With r²SCAN, we obtain for ScZnGa [P6_3mc, #186] a density of 5.74 g/cm³, an energy above competing phases of -53 meV/atom, a cohesive energy of 3.40 eV/atom and a states at Fermi level of 0.15 per eV per atom.

In the lab, SbSeI (Pnma) shows a density of 5.8 g/cm³ (single crystal). With r²SCAN+rVV10, we obtain for antimony selenoiodide (SbSeI) [Pnma, #62] a density of 5.67 g/cm³, an energy above competing phases of -42 meV/atom and a cohesive energy of 2.68 eV/atom.